First-principles data

## Cs2CdSeSO6 [R3m, #160]
LDA results
remark: doubtful: it includes the strain energy of another functional's geometry
energy of mixing from Cs2CdSe2O6 and Cs2CdS2O6 in the R-3m structure: 1.923 meV/atom